Calculated properties

[MACE-MPA-0 (machine-learned potential)] NaLaTi₂O₆ (space group I4̄2m): energy of formation = -3.18 eV/atom
[LDA] Co3Pd (space group Imm2) (remark: doubtful: it includes the strain energy of another functional's geometry): energy of formation = 0.10 eV/atom
[PBEsol] CoVO4 (space group Cmmm) (remark: doubtful: it includes the strain energy of another functional's geometry): energy of formation = -1.80 eV/atom
[LDA] Ge3SSe2 (space group I4/mmm) (remark: doubtful: it includes the strain energy of another functional's geometry): energy of formation = -0.27 eV/atom